DFT results

Within DFT (r2SCAN), CuPtSr₂ (space group P6₃/mmc, hexagonal) (+3% (0001) biaxial strain) (remark: doubtful) is found to have a (0001) out-of-plane strain of -1.371 %. ordered Sc₂Se₁.₅Te₁.₅ (space group R3̄m, rhombohedral) (-1.5% (0001) biaxial strain) was studied in HSE06+D3, where its (0001) out-of-plane strain equals 0.774 %.